First-principles data

crystal & symmetry & theory & result & measured \\
\hline
Zn$_5$Au$_7$La & Imm2, #44 & r2SCAN & states at Fermi level with spin-orbit coupling 0.33 per eV per atom & - \\
CaCsHF$_2$ & P4/mmm, #123 & r2SCAN + SOC & valence spin splitting 0.00 meV; valence spin splitting coefficient α 0.00 eV Å; conduction spin splitting 0.00 meV; conduction spin splitting coefficient α 0.00 eV Å & - \\
V$_3$OF$_5$ & C2/m, #12 & r2SCAN+U & magnetic moment 0.00 μB/atom & - \\
C18H12N2NiO4 & C2/m & r2SCAN+rVV10 & electrons per atom (filled shells, C 2p) 2.6; band centre from the valence band top (filled shells, C 2p) -5.41 eV; electrons per atom (filled shells, O 2p) 4.7; band centre from the valence band top (filled shells, O 2p) -4.04 eV & - \\
MnFr$_3$H$_6$ & Fm$\bar{3}$m, #225 & r2SCAN & interband ε2 (3 eV) 0.46; interband ε2 (5 eV) 3.7 & - \\
CrCo2Pt9 & P4/mmm & r2SCAN & volume 14.6 Å³/atom & - \\
Sc$_3$Si$_5$ & P$\bar{6}$2m, #189 & r2SCAN & nearest neighbours (Si–Si) 2.40 Å; nearest neighbours (Sc–Si) 2.80 Å & - \\
C$_{12}$H$_{10}$Cl$_2$HgN$_2$O$_4$ & P$\bar{1}$, #2 & r2SCAN+rVV10 & elastic constant (C24) -7.1 GPa; elastic constant (C25) 2.9 GPa; elastic constant (C26) -5.9 GPa; elastic constant (C34) -9.2 GPa; elastic constant (C35) 6.0 GPa; elastic constant (C36) -7.6 GPa & - \\
RhNi$_2$Cs$_2$S$_4$ & Fmmm, #69 & r2SCAN+rVV10 & magnetisation 0.054 T; spin polarisation at Fermi level -100 % & - \\
AlRu$_2$La$_2$ & Cmce, #64 & r2SCAN & reflectance (450 nm) 54 %; reflectance (550 nm) 55 %; reflectance (633 nm) 56 %; reflectance (650 nm) 56 % & - \\
CrAg$_2$O$_4$ & I$\bar{4}$2m, #121 & r2SCAN & formation energy -1.12 eV/atom & CrAg2O4 (Pnma): formation enthalpy = -1.0834 eV/atom (298 K) \\
Zn$_5$Cu$_6$Ni & Immm, #71 & r2SCAN & width of hyperbolic range 0.00 eV; mean interband ε2 from 800 to 2500 nm 31 & - \\
Rb3AcBi2O6 & P-3m1 & r2SCAN & field gradient Vzz (Bi) -52.4 ×10²¹ V/m²; field gradient's asymmetry (Bi) 0.00; quadrupole coupling size (Bi) 535 MHz; highest NQR line (Bi) 89.2 MHz; field gradient Vzz (Ac) -9.82 ×10²¹ V/m²; field gradient's asymmetry (Ac) 0.00 & - \\
Ga$_5$AgSe$_8$ & C2, #5 & r2SCAN & mean Bader charge (Ag) 0.29 e; mean Bader charge (Ga) 1.07 e; mean Bader charge (Se) -0.70 e & - \\
Rh$_2$VMg & Fm$\bar{3}$m, #225 & r2SCAN & nearest neighbours (Mg–Rh) 2.63 Å; nearest neighbours (V–Rh) 2.63 Å & - \\
GaPd$_4$MgSc$_2$ & R$\bar{3}$m, #166 & r2SCAN & mean Bader charge (Sc) 1.64 e; mean Bader charge (Mg) 1.57 e; mean Bader charge (Pd) -1.26 e; mean Bader charge (Ga) 0.19 e & - \\